HISS run on RhMgSb (space group F-43m), (110) face, 6.6 Å thick finished: calculated band gap = 0.00 eV